Computed values

orthorhombic Si3CGe2 (space group Imm2), ε_biax = +3% in the (001) plane by rSCAN -> density of states within about 0.2 eV of the Fermi level 0.067 states/eV per atom